Formula  Symmetry  System  Method  Remark  Result
V transport along the (10-12)/[1-210] symmetric tilt grain boundary in hexagonal close-packed Ru  -  -  PBEsol  the same calculation in r2SCAN missed its lab check  substitutional V energy relative to the most stable V site there 0.00 eV; energy of the V–vacancy pair on the Ru lattice sites above the V ground-state configuration there 1.69 eV; V interstitial(cy) energy relative to the V ground-state configuration there 3.67 eV
CH3-terminated Si(111) (one CH3 per surface Si atom)  -  F atom (bonded to C of the surface) of reacted ClF3 (split into ClF (with no bond to the surface), CH3F (with CH3 from the slab, with no bond to the surface) and F (on Si)), coverage 0.87 per nm²  r²SCAN ΔSCF on r²SCAN+rVV10 geometries  not checked against measurements; other products may be lower  initial-state contribution to the F 1s XPS shift relative to F bonded to Cl in the isolated ClF3 molecule, averaged over 3 such atoms -1.29 eV
H2PO4⁻ attack on the Si-O bond of Si(OH)2-O in the Si(OH)2O(SiH2O)3 ring, a cluster model of SiO2, in water  -  3 further explicit waters, etchant at 1 mol/L, associative path  LC-ωPBE-D3(BJ)/SMD//B3LYP-D4  this method missed its lab check; the change with temperature is unreliable  log10(k_Eyring/s⁻¹) per bond at 80 °C with 1 mol/L etchant 1.8; log10(k_Eyring/s⁻¹) per bond at 160 °C with 1 mol/L etchant 1.8
cobalt silicide CoSi2  Fm-3m, no. 225  fluorite-type structure, in shear on (111) along [1-10], other stresses relaxed  r2SCAN  past the first instability in r2SCAN  shortest Si–Si bond length at peak stress among bonds present in the unstrained crystal 2.35 Å; length of the longest original Si–Si bond at the stress maximum 3.63 Å; min. Co-Si distance at max. stress (neighbors defined at zero strain) 2.29 Å; largest separation of initially neighbouring cobalt and silicon atoms at the highest stress reached 2.50 Å
o-Hf0.5Zr0.5O2(100) on a-SiO2  -  O atom (bonded to 2 Hf at 2.06 to 2.36 Å and 2 Zr at 2.14 to 2.28 Å; 2.4 Å from the defect's centre; 5.4 Å into the orthorhombic Hf0.5Zr0.5O2 from the interface) at an O vacancy (charge +1; spin moment 1 μB; 4.5 Å into the orthorhombic Hf0.5Zr0.5O2 from the interface) in a stack  PBEsol ΔSCF on HSE06 geometries  atoms' shifts narrowly missed their lab check; one small model of the interface; the alloy is an ordered stand-in; the mean of any spin-split line  chemical shift of the O 1s line relative to its mean in defect-free orthorhombic Hf0.5Zr0.5O2 0.37 eV
4H-SiC  P63mc  Cd on Si's site, 4H polytype, charge +1, spin 3/2, on the hexagonal site of Si, about C3v symmetry, nucleus: Cd with 4 C at 2.17 to 2.18 Å, part of the defect, 2.17 Å from the atom with the most spin  HSE06  the isotropic part lacks core polarization  ¹¹¹Cd principal hyperfine coupling of smallest magnitude 368 MHz; middle-magnitude eigenvalue of the ¹¹¹Cd hyperfine tensor A 370 MHz; largest-magnitude principal value of the ¹¹¹Cd hyperfine tensor 370 MHz
amorphous phase of In-Ga-Zn-O with 5:1:6 cation stoichiometry  -  Zn atom (bonded to 3 O and 1 H; to 4 O without the defect; 1.74 Å from the defect) at an O vacancy holding two H (charge +2; as one H on metal and a hydroxyl; the missing O was bonded to 4 Zn; nearest metals Zn at 1.9 Å, Zn at 1.9 Å, Zn at 2.0 Å, Zn at 2.0 Å and Ga at 3.6 Å)  r2SCAN  not checked against measurements; a learned potential made the glass; without the cell's charged background, about 0.2 eV higher per unit of positive charge; with the core hole its sign may differ  initial-state zinc 1s core-electron binding energy minus its mean value in the film without defects 1.02 eV; Zn 1s binding energy shift without final-state effects, relative to the same atom in the absence of the defect 0.96 eV
amorphous ternary oxide containing gallium and zinc in a mole ratio of 5 to 1  -  Ga atom (bonded to 4 O; 2.81 Å from the defect) at an O vacancy (charge 0; the missing O was bonded to 2 Ga and 1 Zn; nearest metals Ga at 1.4 Å, Ga at 1.6 Å, Zn at 2.3 Å, Ga at 2.8 Å and Ga at 3.2 Å)  r2SCAN  such values missed their lab check; a learned potential made the glass  NQCC C_Q for Ga-71 23.9 MHz; electric-field-gradient (EFG) asymmetry η 0.82